[rev-vdW-DF2] Sb_Sn substitutional impurity in free-standing monolayer SnS with a puckered honeycomb lattice (remark: one charge is never the lowest in HSE06 (negative U); such values missed their lab check): trap level Et − Ev (0/+) = 1.16 eV, trap depth Ec − Et (0/+) = 0.34 eV, (+1/0) transition level referenced to vacuum = -3.63 eV, trap level Et − Ev (−/0) = 1.18 eV, trap depth Ec − Et (−/0) = 0.33 eV, (0/-1) transition level referenced to vacuum = -3.61 eV
[HSE06-D3(BJ)//r²SCAN+rVV10] α-cristobalite SiO2(101) with 4.9 single silanols per nm², reaction O-Hf(NEt2)3* + H2O + H2O → O-Hf(NEt2)2(OH)* + HNEt2 + H2O (co-reactant's ligand exchange; following O-H* + Hf(NEt2)4 → O-Hf(NEt2)3* + HNEt2; the grafted Hf is bonded to one O and one OH of the surface), 1.63 nm² cell (remark: r2SCAN+rVV10 missed its lab check on barriers; a barrierless path may exist; a higher saddle may lie on the way; a lower path may exist): activation energy from the adsorbed state = 0.58 eV, saddle-point energy relative to the separated reactants = -0.56 eV